First-principles data

Q: What does r2SCAN give for an O atom (bonded to 2 In, 1 Ga and 1 Zn; 3.63 Å from the defect) at an O vacancy holding one H (charge -1; as H on metal; the missing O was bonded to 1 In, 1 Ga and 1 Zn; nearest metals In at 1.5 Å, Ga at 1.7 Å, Zn at 1.9 Å, Zn at 3.4 Å and Zn at 3.4 Å) in low-density non-crystalline InGaZnO4 (mass density 5.24 g/cm³) (remark: such values missed their lab check; a learned potential made the glass; metals trap two of the electrons, and in HSE06 such forms are almost never as stable as charge +1)?
A: The NQCC C_Q for ¹⁷O is 2.74 MHz and the EFG tensor asymmetry is 0.32.

Task: estimate the r2SCAN result for an O atom (bonded to 1 In and 2 Ga; 3.49 Å from the defect) at an O vacancy (charge +2; the missing O was bonded to 1 In and 2 Ga; nearest metals In at 2.1 Å, Ga at 2.6 Å, Ga at 2.7 Å, Zn at 3.2 Å and In at 3.3 Å) in a-In–Ga–Zn–O with cation ratio In:Ga:Zn = 2:1:1 (remark: such values missed their lab check; a learned potential made the glass).
Answer: NQCC C_Q for ¹⁷O 4.37 MHz and EFG tensor asymmetry 0.20

Task: estimate the LAK on r2SCAN geometries result for an O atom (bonded to 4 In; 3.32 Å from the defect) at an O vacancy (charge +2; the missing O was bonded to 3 In and 1 Zn; nearest metals In at 2.3 Å, Zn at 2.5 Å, In at 2.7 Å, In at 3.2 Å and In at 3.3 Å) in amorphous In-Zn oxide (In:Zn = 1:2) (remark: such values missed their lab check; a learned potential made the glass).
Answer: NQCC C_Q for ¹⁷O 3.74 MHz

Task: estimate the r2SCAN result for an O atom (bonded to 2 In and 1 Ga; 3.98 Å from the defect) at an O vacancy holding one H (charge +1; as H on metal; the missing O was bonded to 1 In and 2 Ga; nearest metals Ga at 1.9 Å, In at 2.0 Å, Ga at 2.9 Å, In at 3.1 Å and Zn at 3.3 Å) in a-In–Ga–Zn–O with cation ratio In:Ga:Zn = 1:2:1 (remark: such values missed their lab check; a learned potential made the glass; includes a lasting rearrangement of the glass; the sign means little, as η is near 1).
Answer: NQCC C_Q for ¹⁷O 5.24 MHz and EFG tensor asymmetry 0.94

Q: What does LAK on r2SCAN geometries give for an O atom (bonded to 2 In and 1 Zn; to 3 In and 1 Zn without the defect; 2.57 Å from the defect) at an O vacancy holding one H (charge -1; as H on metal; the missing O was bonded to 2 In and 1 Ga; nearest metals Ga at 1.8 Å, In at 2.2 Å, In at 2.4 Å, Ga at 3.4 Å and Zn at 3.5 Å) in amorphous In-Ga-Zn oxide (In:Ga:Zn = 3:1:2) (remark: such values missed their lab check; a learned potential made the glass; it may ionize in a larger cell; metals trap two of the electrons, and in HSE06 such forms are almost never as stable as charge +1)?
A: The NQCC C_Q for ¹⁷O is 4.25 MHz.

Q: What does HSE06 on r2SCAN geometries give for an O atom (neighbours Zn at 1.93 Å (which has 4 O), Zn at 1.97 Å (4 O), In at 2.04 Å (5 O); 2.77 Å from the defect) at interstitial H (charge -1; as H on metal; nearest metals Zn at 1.6 Å, Zn at 2.0 Å, Zn at 2.5 Å, Zn at 2.7 Å and Zn at 3.1 Å) in amorphous In-Ga-Zn oxide (In:Ga:Zn = 1:1:4) (remark: such values missed their lab check; a learned potential made the glass; usually not the lowest form at this charge; the sign means little, as η is near 1)?
A: The NQCC C_Q for ¹⁷O is 4.48 MHz and the EFG tensor asymmetry is 0.98.

Q: What does HSE06 on r2SCAN geometries give for an O atom (bonded to 1 In, 1 Ga and 2 Zn; 3.08 Å from the defect) at an O vacancy holding one H (charge -1; as H on metal; the missing O was bonded to 4 In; nearest metals Ga at 1.7 Å, In at 1.7 Å, In at 1.8 Å, In at 3.2 Å and Zn at 3.6 Å) in amorphous In-Ga-Zn oxide (In:Ga:Zn = 4:1:1) (remark: such values missed their lab check; a learned potential made the glass; it may ionize in a larger cell; metals trap two of the electrons, and in HSE06 such forms are almost never as stable as charge +1)?
A: The NQCC C_Q for ¹⁷O is 2.98 MHz.